* YScGaN$_{3}$ [P3m1, No. 156], Ge$_\text{N}$ (next to 3 Ga and 3 Sc), on 1 of 12 sublattice sites: DFT-LDA (remark: doubtful) net spin moment of the cell 0.003 μB, largest spin moment on one atom 0.001 μB
* KBe$_{2}$BO$_{3}$F$_{2}$ [R32, No. 155], neutral V$_\text{F}$, 36 atoms per supercell: DFT (PBEsol) net spin moment of the cell 1 μB, largest spin moment on one atom 0.153 μB
* TiSi2O6 [C222], Ta substituting for Ti, 1 in 4: DFT (PBEsol) net spin moment of the cell 1 μB
* MoSSe [P$\bar{6}$m2, No. 187], Sb$_\text{Se}$, +2% biaxial strain in the (0001) plane, 1/8 doping: r2SCAN+rVV10 (remark: doubtful) net spin moment of the cell 0.917 μB